compound; symmetry; system; method; remark; result
AlH2Cl/NiAl(100) (Al-terminated); -; -; detailed balance with unit sticking on RPBE//rev-vdW-DF2; the same calculation in rev-vdW-DF2 missed its lab check on binding energies; "log10 of the desorption rate constant in s⁻¹ at 200 °C -5.9; log10 of the desorption rate constant in s⁻¹ at 300 °C -2.0; log10 of the desorption rate constant in s⁻¹ at 400 °C 0.7"
α-cristobalite SiO2(101) surface with 4.9 single silanol groups/nm²; -; "reaction Zn-O-H* + SiH(NMe2)3 → Zn-O-SiH(NMe2)2* + HNMe2 (next cycle's ligand exchange; following O-H* + ZnMe2 → O-ZnMe* + CH4 and then O-ZnMe* + H2O → O-Zn(OH)* + CH4; the grafted Zn is bonded to one O and one OH of the surface), A_cell = 1.63 nm²"; r2SCAN+rVV10; the reference surface relaxed to a lower form; "computed HOMO–LUMO gap of the thin slab before reaction (including surface states) 5.69 eV; computed thin-slab band gap including surface states at the transition state 4.47 eV; computed E_LUMO − E_HOMO of the thin slab after the step (surface states counted, any volatile product removed) 4.26 eV"
scandium trialuminide; Pm-3m, cubic; random distribution of Zr on the Sc sublattice, 12.0 defects per 100 lattice sites, i.e. 48% of the Sc sublattice, static lattice, directionally averaged; PBEsol + Kubo-Greenwood; the extrapolation to zero broadening is over 20% unsure; "residual (zero-temperature) resistivity 10.1 μΩ cm; ρ_res/c (c = defect concentration) 0.84 μΩ cm per % of sites"
the reaction dmap* + CH3CH2OH* → Hdmap* + CH3CH2O* on Ni(111); -; Hdmap: 1-dimethylamino-2-propanol, dmap: 1-dimethylamino-2-propoxide; RPBE//rev-vdW-DF2; not checked against measurements; reaction energy relative to isolated adsorbed species, without coadsorbate interactions 0.08 eV
cubic indium oxide; -; Al-for-In substitution (Al_In), Wyckoff 8a site, 6-fold coordinated by O, mean neighbour distance 2.18 Å; r2SCAN meta-GGA; this charge state isn't settled; "nearest-neighbour distance dNN of Al (neighbour: O), charge +2 1.84 Å; Al off-site displacement, q = +2 0.22 Å"
hexagonal lanthanum oxide; P-3m1, trigonal; Sb-for-La substitution (Sb_La), charge -1, spin 1/2, about Cs symmetry, nucleus: O with 1 Sb at 2.16 Å and 3 La at 2.34 to 2.48 Å, 2.16 Å from the atom with the most spin, mean of 2 alike; HSE06 hybrid DFT; this charge is never the stable one; p-orbital spin population in the atom's PAW sphere 0.060 electrons
an O vacancy holding one H in amorphous In-Sn oxide (In:Sn = 5:1); -; 7 sampled sites that can trap electrons, Fermi level at the conduction band minimum; r2SCAN meta-GGA; "a learned potential made the glass; not checked against measurements"; percentage of sites with q = +1 as the lowest-energy charge state 100 %
a-InGaO (In:Ga = 2:1); -; "In atom (bonded to 6 O; 3.18 Å from the defect) at interstitial H (charge +1; as a hydroxyl; nearest metals In at 2.5 Å, In at 2.6 Å, In at 2.8 Å, Ga at 2.8 Å and In at 3.1 Å)"; r2SCAN meta-GGA; "such values missed their lab check, which had only other elements; a learned potential made the glass"; "indium-115 quadrupolar coupling C_Q -205 MHz; asymmetry parameter of the nuclear quadrupole interaction 0.12"
dissociation of SiBr3I* into SiBr2I* and Br* on the Si-terminated HfSi(210) surface (lattice parameters b < c < a); -; -; r2SCAN+rVV10//rev-vdW-DF2; "the same calculation in rev-vdW-DF2 missed its lab check; an adsorbate has partly split; a pose with a barely broken bond is lower; a lower path, on which other bonds change too, may exist; the barrier may be too low, as DFT didn't follow the whole path; it probably has a faster way to split"; activation energy from the adsorbed reactant 0.17 eV
a-InZnO (In:Zn = 2:1); -; "O atom (bonded to 3 In and 1 Zn; to 2 In and 1 Zn without the defect; 3.04 Å from the defect) at an O vacancy (charge +2; the missing O was bonded to 3 In; nearest metals In at 2.1 Å, In at 2.5 Å, In at 2.8 Å, Zn at 3.0 Å and Zn at 3.3 Å)"; r2SCAN meta-GGA; "such values missed their lab check; a learned potential made the glass; includes a lasting rearrangement of the glass; the sign means little, as η is near 1"; "oxygen-17 quadrupolar coupling C_Q 1.94 MHz; asymmetry parameter of the nuclear quadrupole interaction 0.92"
reaction Rh(acac)(cod)(g) + 21/2 O3(g) → Rh(s) + 11 CO2(g) + 2 CO(g) + 19/2 H2O(g); -; acac: acetylacetonate, cod: 1,5-cyclooctadiene; ωB97M(2) with measured sublimation enthalpies; the same calculation in ωB97M-V missed its lab check; enthalpy of reaction at 298 K -86.07 eV
pre-reactive complex for gas-phase ligand exchange between Ta(CH3)3Cl2 and AlCl3 to form Ta(CH3)2Cl3 and Al(CH3)Cl2; -; in the singlet electronic state; PW6B95-D3(BJ)//ωB97X-D3(BJ); not checked against measurements; enthalpy relative to the separated reactants at 298 K -77.9 kJ/mol
t-phase Hf0.5Zr0.5O2 (P42/nmc) with 18.8% Cr (cation-site basis) and 4.69% compensating O vacancies (O-site basis); -; 0 GPa, Hf13Zr13Cr6O61 quasirandom supercell, single configuration; HSE06 on r2SCAN+rVV10 geometries; "not checked against measurements; the tetragonal cell is distorted, and is tetragonal only on average; an electronic state is unsure"; computed band gap Eg (counting any defect levels) 3.32 eV
one V atom on free-standing monolayer 1T-ZrS2 with two S vacancies, one in each face and as close as they can be; -; -; HSE06+rVV10 on r2SCAN+rVV10 geometries; "not checked against measurements; the empty opening is metastable; assumes that the spin changes freely"; barrier to cross the sheet from its landing position 1.15 eV
amorphous Ga-Zn oxide (Ga:Zn = 1:1); -; "O vacancy holding one H (charge 0; as H on metal; the missing O was bonded to 1 Ga and 2 Zn; nearest metals Ga at 1.7 Å, Zn at 2.0 Å, Zn at 2.1 Å, Ga at 2.9 Å and Zn at 3.3 Å)"; LAK on r2SCAN geometries; "not checked against measurements; a learned potential made the glass; it may ionize in a larger cell; this form is never the stable one in HSE06"; "standard deviation σ of the entire In, Ga and H hyperfine pattern in ESR 5.9 mT; residual In, Ga and H hyperfine-induced ESR width without the dominant nucleus (SD of the full spectrum about its centre) 4.3 mT; spin delocalization (participation ratio, fraction of the ~160-atom cell) 0.040"
interstitial H inside the layer in free-standing monolayer 1T-PtS2; -; -; HSE06 hybrid DFT; "the same atoms are lower as another defect; such values missed their lab check"; "trap level Et − Ev (+/0) 0.53 eV; trap depth Ec − Et (+/0) 2.16 eV; defect level ε(+1/0) with respect to the vacuum level -6.49 eV; trap level Et − Ev (0/-) 1.61 eV; trap depth Ec − Et (0/-) 1.07 eV; defect level ε(0/-1) with respect to the vacuum level -5.40 eV"